| compound | symmetry | functional | remark | energy of formation [eV/atom] |
|---|---|---|---|---|
| SrCu2Se2 | P-3m1, trigonal | WC | doubtful: it includes the strain energy of another functional's geometry | -0.8 |
| MgRuIrSn | F-43m, cubic | SG4 | doubtful: it includes the strain energy of another functional's geometry | -0.3 |
| Cs2CuMnCl6 | I4/mmm, tetragonal | r2SCAN+rVV10 | doubtful: it includes the strain energy of another functional's geometry | -1.8 |
| NbWS3Se | P21/m | LDA | doubtful: it includes the strain energy of another functional's geometry | -1.0 |
| Co2WSiGe | Cmcm, orthorhombic | WC | - | 0.1 |
| Ca2RuH6 | Fm-3m | RPA@r2SCAN | - | -0.6 |
| AgTeCl2F4 | I4/mmm, tetragonal | HSE | doubtful: it includes the strain energy of another functional's geometry | -1.3 |
| Mg4CuZn | I422, tetragonal | r²SCAN | - | -0.1 |